DFT results

Q: What does DFT (r2SCAN) give for a (11-20)-cut slab of NiAuSnSb (ca. 10 Å thick, in the ordered crystal's own setting, outermost Sn sites occupied by In)?
A: The calculated band gap is 0.00 eV.